r2SCAN predicts that tetragonal Li2CuSn2 in I41/amd has a r2SCAN plasma frequency of 5.07 eV, an electrical resistivity of a square nanowire 8 nm wide at room temperature (r2SCAN) of 28.9 μΩ·cm, a ρph(77 K) from Ziman's formula with r2SCAN of 1.90 μΩ·cm, a temperature coefficient of resistivity (TCR) due to electron-phonon scattering at room temperature, calculated with r2SCAN of 0.369 % per K, a Drude relaxation time at room temperature (r2SCAN) of 15.4 fs and a ratio of the largest to the smallest principal resistivity calculated with r2SCAN of 1.27.
r2SCAN predicts that hexagonal ScBe5 in P6/mmm has a r2SCAN plasma frequency of 5.44 eV, an electrical resistivity of a square nanowire 8 nm wide at room temperature (r2SCAN) of 15.8 μΩ·cm, a Ziman resistivity ρe-ph at T = 77 K of 0.48 μΩ·cm, a temperature coefficient of resistivity (TCR) due to electron-phonon scattering at room temperature, calculated with r2SCAN of 0.51 % per K, a Drude relaxation time at room temperature (r2SCAN) of 17.6 fs and a ratio of the largest to the smallest principal resistivity calculated with r2SCAN of 1.27.
r2SCAN gives tetragonal CeOsPN in P4/nmm a r2SCAN plasma frequency of 2.67 eV, an electrical resistivity of a square nanowire 8 nm wide at room temperature (r2SCAN) of 34.4 μΩ·cm, a ρph(77 K) from Ziman's formula with r2SCAN of 4.59 μΩ·cm, a temperature coefficient of resistivity (TCR) due to electron-phonon scattering at room temperature, calculated with r2SCAN of 0.37 % per K, a Drude relaxation time at room temperature (r2SCAN) of 24.1 fs and a ratio of the largest to the smallest principal resistivity calculated with r2SCAN of 148.24.
r2SCAN gives Ti2Si in I4/mcm a r2SCAN plasma frequency of 3.14 eV, an electrical resistivity of a square nanowire 8 nm wide at room temperature (r2SCAN) of 27.4 μΩ·cm, a ρph(77 K) from Ziman's formula with r2SCAN of 2.42 μΩ·cm, a temperature coefficient of resistivity (TCR) due to electron-phonon scattering at room temperature, calculated with r2SCAN of 0.40 % per K, a Drude relaxation time at room temperature (r2SCAN) of 18.8 fs and a ratio of the largest to the smallest principal resistivity calculated with r2SCAN of 1.94.
r2SCAN predicts that tetragonal CeRuPN in P4/nmm has a r2SCAN plasma frequency of 2.47 eV, an electrical resistivity of a square nanowire 8 nm wide at room temperature (r2SCAN) of 44.1 μΩ·cm, a ρph(77 K) from Ziman's formula with r2SCAN of 4.75 μΩ·cm, a temperature coefficient of resistivity (TCR) due to electron-phonon scattering at room temperature, calculated with r2SCAN of 0.39 % per K, a Drude relaxation time at room temperature (r2SCAN) of 22.3 fs and a ratio of the largest to the smallest principal resistivity of 11.98.
r2SCAN predicts that SrNi2B2N in I4/mmm has a r2SCAN plasma frequency of 4.48 eV, an electrical resistivity of a square nanowire 8 nm wide at room temperature (r2SCAN) of 48.6 μΩ·cm, a ρph(77 K) from Ziman's formula with r2SCAN of 3.44 μΩ·cm, a phonon-limited (1/ρ)(dρ/dT) at room temperature of 0.44 % per K, a Drude relaxation time at room temperature (r2SCAN) of 6.7 fs and a ratio of the largest to the smallest principal resistivity calculated with r2SCAN of 1.22.
r2SCAN predicts that tetragonal TaSiAs in P4/nmm has a r2SCAN plasma frequency of 2.76 eV, a Ziman resistivity ρe-ph at T = 77 K of 5.90 μΩ·cm, a temperature coefficient of resistivity (TCR) due to electron-phonon scattering at room temperature, calculated with r2SCAN of 0.38 % per K, a Drude relaxation time at room temperature (r2SCAN) of 15.1 fs, a ratio of the largest to the smallest principal resistivity calculated with r2SCAN of 1.02 and a phonon-limited resistivity at room temperature along the most conductive direction (r2SCAN) of 42.26 μΩ·cm.
r2SCAN gives tetragonal Pd2CuZn in P4/mmm a r2SCAN plasma frequency of 5.76 eV, an electrical resistivity of a square nanowire 8 nm wide at room temperature (r2SCAN) of 29.3 μΩ·cm, a ρph(77 K) from Ziman's formula with r2SCAN of 0.53 μΩ·cm, a Drude relaxation time at room temperature (r2SCAN) of 48.8 fs, a ratio of the largest to the smallest principal resistivity calculated with r2SCAN of 1.1 and a phonon-limited resistivity at room temperature along the most conductive direction (r2SCAN) of 2.93 μΩ·cm.